Calculated properties

compound  space group  case  method  remark  result  measured
V4Pd3AuNi16  P-43m  -  PBEsol  -  formation energy -0.12 eV/atom  -
(100)-oriented SrSbO2Cl surface  Cmcm  11.3 Å film  LDA  -  surface energy 1.12 J/m2  -
(001)-oriented CaMgIn surface  Pnma  8.7 Å film  LDA  doubtful: it includes the strain energy of another functional's geometry  surface energy 0.87 J/m2  -
(100)-oriented PdCu3 surface  I4/mmm  9.2 Å film  PET-OMat-S (machine-learned potential)  -  surface energy 1.57 J/m2  -
Hf2TiPt9  P4/mmm  neutral N interstitial, 24-atom cell  r²SCAN  -  density of states within about 0.4 eV of the Fermi level 0.362 states/eV per atom  -
TiCo6P4  P-6m2  S at the P position (6-fold site), 1 in 12  vdW-DF2  -  density of states within about 0.4 eV of the Fermi level 0.859 states/eV per atom  -
(010)-oriented BaAg surface  Pnma  4.9 Å film  r²SCAN  -  surface energy 0.46 J/m2  -
ZnS  Cm  -  HSE06  -  lattice constant a 6.640 Å; lattice constant b 3.831 Å; lattice constant c 12.73 Å; density 4.059 g/cm³; mean distance to the nearest neighbour 2.347 Å; mean distance from Zn to its 4 nearest neighbours 2.348 Å  ZnS (wurtzite, P63mc): density = 4.1 g/cm³ (synthetic)
RhMnNi2Se8  C2/m  -  rVV10  not the ground state  energy of mixing from RhNi3Se8 and RhMn3Se8 in the P-3m1 structure 12.43 meV/atom; Poisson's ratio (Hill average) 0.323  -
BiSbSeTe2  Cm  ultrathin sheet, 2 layers  HSE06+D3(BJ)  doubtful  ionization potential 5.20 eV  -
(11-20)-oriented Ba6IrPt surface  R-3  11.4 Å film  PBEsol  -  work function 2.24 eV  -
W2Mo3S9Se  Cm  -  rVV10  -  lowest optical phonon at the zone centre (negative if imaginary) 55.56 cm⁻¹  -
TaH2  Fm-3m  (111) surface, 5.2 Å film  r²SCAN  -  distance between the film's outermost nuclei 4.167 Å; shortest distance between two atoms 1.911 Å  -
Sc5RhIn4  P4/mmm  -  MGGAC  doubtful  magnetic moment 0.00 μB/atom  -
Ca2AgGa3Al4  P-4m2  neutral Ca interstitial, 30-atom cell, from the pure elements  r2SCAN+SOC  doubtful: it includes the strain energy of another functional's geometry  formation energy 2.91 eV  -
ZrTa7C4  P3m1  -  PET-MAD-S 1.6 (machine-learned potential)  -  shear modulus (Hill average) 118.2 GPa; Young's modulus (Hill average) 303.2 GPa; highest zone-centre vibration of the computed cell 686.6 cm⁻¹; energy of mixing from Zr2C and Ta2C in the P-3m1 structure 16.57 meV/atom; Poisson's ratio (Hill average) 0.283; longitudinal speed of sound in a polycrystal 5.325 km/s  -